DFT results

Q: What does DFT (r2SCAN) give for Tl4Ga4SeSTe6 (space group Pm) (remark: doubtful: it includes the strain energy of another functional's geometry)?
A: The formation energy is -0.29 eV atom⁻¹.